Simulation summary

1. YRuIr (Imma): PET-MAD-S 1.6 (machine-learned potential) shear modulus (Hill average) 50.81 GPa, Young's modulus (Hill average) 137.9 GPa, Poisson's ratio (Hill average) 0.357, longitudinal speed of sound in a polycrystal 4.385 km/s, transverse speed of sound in a polycrystal 2.069 km/s, elastic Debye temperature 265.4 K
2. Sn2TeSe6 (P-31m): rev-vdW-DF2 shear modulus (Hill average) 15.11 GPa, Young's modulus (Hill average) 38.68 GPa, elastic constant C11 81.35 GPa, elastic constant C12 30.84 GPa, elastic constant C13 15.48 GPa, elastic constant C33 26.08 GPa
3. TiCo6Al6 (Immm): EAM (force field) shear modulus (Hill average) 25.18 GPa, Young's modulus (Hill average) 68.27 GPa, Poisson's ratio (Hill average) 0.356, longitudinal speed of sound in a polycrystal 4.778 km/s, transverse speed of sound in a polycrystal 2.261 km/s, elastic Debye temperature 309.9 K
4. HfPtGe (Pnma): DFT (PBEsol) shear modulus (Hill average) 89.43 GPa, Young's modulus (Hill average) 232.8 GPa, Poisson's ratio (Hill average) 0.301, longitudinal speed of sound in a polycrystal 4.580 km/s, transverse speed of sound in a polycrystal 2.442 km/s, elastic Debye temperature 319.3 K
5. IrCo3Ni (Imm2): PET-OMat-S (machine-learned potential) shear modulus (Hill average) 103.4 GPa, Young's modulus (Hill average) 253.8 GPa, Poisson's ratio (Hill average) 0.227, longitudinal speed of sound in a polycrystal 4.900 km/s, transverse speed of sound in a polycrystal 2.912 km/s, elastic Debye temperature 423.5 K
6. LaBiSc2O6 (Pmn21): MACE-MPA-0 (machine-learned potential) shear modulus (Hill average) 70.10 GPa, Young's modulus (Hill average) 181.6 GPa, highest zone-centre vibration of the computed cell 609.2 cm⁻¹, Poisson's ratio (Hill average) 0.295, longitudinal speed of sound in a polycrystal 6.079 km/s, transverse speed of sound in a polycrystal 3.278 km/s
7. SrPtSn2Ge (I4mm), lattice fixed to that of SrNiSn2Ge: PET-OMat-S (machine-learned potential) shear modulus (Hill average) 22.30 GPa, Young's modulus (Hill average) 61.56 GPa, elastic constant C11 107.9 GPa, elastic constant C12 69.93 GPa, elastic constant C13 77.65 GPa, elastic constant C33 106.6 GPa
8. LaZnPS (R-3m): BEEF-vdW shear modulus (Hill average) 17.18 GPa, Young's modulus (Hill average) 46.81 GPa, elastic constant C11 82.06 GPa, elastic constant C12 51.15 GPa, elastic constant C13 43.51 GPa
9. W2CrMn (Fm-3m), on the lattice of V2CrMn: MACE-MPA-0 (machine-learned potential) shear modulus (Hill average) 136.6 GPa, Young's modulus (Hill average) 375.8 GPa, elastic constant C11 671.9 GPa, elastic constant C12 417.5 GPa, elastic constant C44 143.3 GPa, Poisson's ratio (Hill average) 0.375
10. CuFe2CoNi (P4mm): PET-OMat-S (machine-learned potential) shear modulus (Hill average) 53.74 GPa, Young's modulus (Hill average) 143.8 GPa, elastic constant C11 244.6 GPa, elastic constant C12 54.41 GPa, elastic constant C13 137.1 GPa, elastic constant C33 194.5 GPa
11. Cr2NiAg (P4/mmm): PET-OMat-S (machine-learned potential) shear modulus (Hill average) 76.63 GPa, Young's modulus (Hill average) 202.6 GPa, highest zone-centre vibration of the computed cell 283.3 cm⁻¹, Poisson's ratio (Hill average) 0.322
12. VSb3N5 (Cm): MACE-MPA-0 (machine-learned potential) shear modulus (Hill average) 15.28 GPa, Young's modulus (Hill average) 42.34 GPa, Poisson's ratio (Hill average) 0.385, longitudinal speed of sound in a polycrystal 3.842 km/s, transverse speed of sound in a polycrystal 1.660 km/s, elastic Debye temperature 220.8 K
13. Nb4TaC5 (I4/m): PET-OMat-S (machine-learned potential) shear modulus (Hill average) 159.1 GPa, Young's modulus (Hill average) 403.6 GPa, elastic constant C11 558.4 GPa, elastic constant C12 175.3 GPa, elastic constant C13 136.8 GPa, elastic constant C33 602.0 GPa
14. cubic K2GeF6: DFT (r2SCAN) shear modulus (Hill average) 11.75 GPa, Young's modulus (Hill average) 30.57 GPa, Poisson's ratio (Hill average) 0.301, longitudinal speed of sound in a polycrystal 3.554 km/s, transverse speed of sound in a polycrystal 1.896 km/s
15. Co2AgCu3 (P4/mmm): PET-OMat-S (machine-learned potential) (remark: doubtful: the cell is unstable against strain in DFT) shear modulus (Hill average) 48.83 GPa, Young's modulus (Hill average) 131.6 GPa, elastic constant C11 235.1 GPa, elastic constant C12 84.08 GPa, elastic constant C13 124.3 GPa, elastic constant C33 164.8 GPa
16. MnGe4Se5 (I4): DFT (PBEsol) (remark: not the ground state) shear modulus (Hill average) 36.46 GPa, Young's modulus (Hill average) 89.98 GPa, elastic constant C11 151.1 GPa, elastic constant C12 31.05 GPa, elastic constant C13 4.52 GPa, elastic constant C33 130.4 GPa
17. Ag2Ir5 (I4/mmm): PET-OMat-S (machine-learned potential) shear modulus (Hill average) 100.4 GPa, Young's modulus (Hill average) 259.9 GPa, elastic constant C11 439.6 GPa, elastic constant C12 104.4 GPa, elastic constant C13 142.5 GPa, elastic constant C33 269.6 GPa
18. B5N3PAs (Imm2): PET-MAD-S 1.6 (machine-learned potential) shear modulus (Hill average) 184.7 GPa, Young's modulus (Hill average) 442.6 GPa, Poisson's ratio (Hill average) 0.198, Vickers hardness (empirical estimate) 27.88 GPa, longitudinal speed of sound in a polycrystal 11.00 km/s, transverse speed of sound in a polycrystal 6.746 km/s
19. Cu4Al3 (C2/m): PET-MAD-S 1.6 (machine-learned potential) (remark: doubtful: it relaxed to a cell whose proportions differ from the given one's by over 8%) shear modulus (Hill average) 36.51 GPa, Young's modulus (Hill average) 99.13 GPa, energy relative to the Immm structure 7.12 meV/atom, Poisson's ratio (Hill average) 0.358, longitudinal speed of sound in a polycrystal 5.159 km/s, transverse speed of sound in a polycrystal 2.429 km/s
20. AsOF (P2_1), P21 starting geometry: PBEsol+D3(BJ) shear modulus (Hill average) 12.40 GPa, Young's modulus (Hill average) 31.62 GPa, Poisson's ratio (Hill average) 0.275
21. CaCd (Pnma), lattice fixed to that of CaZn: MACE-MPA-0 (machine-learned potential) shear modulus (Hill average) 9.17 GPa, Young's modulus (Hill average) 25.61 GPa, Poisson's ratio (Hill average) 0.397, longitudinal speed of sound in a polycrystal 3.354 km/s, transverse speed of sound in a polycrystal 1.384 km/s, elastic Debye temperature 156.5 K
22. RbNa2P (R3m): PET-MAD-S 1.6 (machine-learned potential) shear modulus (Hill average) 10.15 GPa, Young's modulus (Hill average) 24.94 GPa, elastic constant C11 46.41 GPa, elastic constant C12 11.74 GPa, elastic constant C13 1.20 GPa, elastic constant C33 25.98 GPa
23. Rb2PbI4 (C2/m): PET-OMat-S (machine-learned potential) shear modulus (Hill average) 5.06 GPa, Young's modulus (Hill average) 12.82 GPa, Poisson's ratio (Hill average) 0.268, longitudinal speed of sound in a polycrystal 1.913 km/s, transverse speed of sound in a polycrystal 1.078 km/s, elastic Debye temperature 98.06 K
24. Sc2CoSn (P4/mmm): MACE-MPA-0 (machine-learned potential) shear modulus (Hill average) 36.95 GPa, Young's modulus (Hill average) 96.54 GPa, elastic constant C11 154.4 GPa, elastic constant C12 33.83 GPa, elastic constant C13 63.66 GPa, elastic constant C33 117.4 GPa
25. Li6AsBi (P-6m2): PET-OMat-S+D3(BJ) (machine-learned potential) shear modulus (Hill average) 29.36 GPa, Young's modulus (Hill average) 68.02 GPa, elastic constant C11 85.46 GPa, elastic constant C12 19.48 GPa, elastic constant C13 -2.68 GPa, elastic constant C33 99.81 GPa
26. LaAu (R-3m): PET-OMat-S (machine-learned potential) (remark: doubtful: it relaxed to a cell whose proportions differ from the given one's by over 8%) shear modulus (Hill average) 9.48 GPa, Young's modulus (Hill average) 26.95 GPa, energy relative to the Pnma structure 113.0 meV/atom, Poisson's ratio (Hill average) 0.421, longitudinal speed of sound in a polycrystal 2.745 km/s, transverse speed of sound in a polycrystal 1.016 km/s
27. Li4CoSn2S7 (C2): MACE-MPA-0 (machine-learned potential) shear modulus (Hill average) 16.95 GPa, Young's modulus (Hill average) 43.53 GPa, Poisson's ratio (Hill average) 0.284, longitudinal speed of sound in a polycrystal 4.336 km/s, transverse speed of sound in a polycrystal 2.382 km/s, elastic Debye temperature 283.1 K
28. ScZrRuIn (P4mm): PET-MAD-S 1.6 (machine-learned potential) shear modulus (Hill average) 37.71 GPa, Young's modulus (Hill average) 97.79 GPa, elastic constant C11 189.2 GPa, elastic constant C12 34.89 GPa, elastic constant C13 66.44 GPa, elastic constant C33 73.76 GPa
29. HfRhPb (Pnma): PET-OMAD-S (machine-learned potential) shear modulus (Hill average) 34.03 GPa, Young's modulus (Hill average) 92.01 GPa, Poisson's ratio (Hill average) 0.352, longitudinal speed of sound in a polycrystal 3.312 km/s, transverse speed of sound in a polycrystal 1.583 km/s, elastic Debye temperature 195.6 K
30. LaHg2Cd (Fm-3m): PET-MAD-S 1.6 (machine-learned potential) shear modulus (Hill average) 18.23 GPa, Young's modulus (Hill average) 49.99 GPa, elastic constant C11 84.71 GPa, elastic constant C12 54.36 GPa, elastic constant C44 20.61 GPa, Poisson's ratio (Hill average) 0.371
31. Zn2Pd6B (Fm-3m): PET-MAD-S 1.6 (machine-learned potential) shear modulus (Hill average) 57.72 GPa, Young's modulus (Hill average) 153.3 GPa, elastic constant C11 215.4 GPa, elastic constant C12 115.6 GPa, elastic constant C44 63.62 GPa, Poisson's ratio (Hill average) 0.328
32. Sc4Ge2N (I4/mmm): PET-OMat-S (machine-learned potential) shear modulus (Hill average) 57.28 GPa, Young's modulus (Hill average) 143.0 GPa, elastic constant C11 204.0 GPa, elastic constant C12 33.25 GPa, elastic constant C13 49.29 GPa, elastic constant C33 180.1 GPa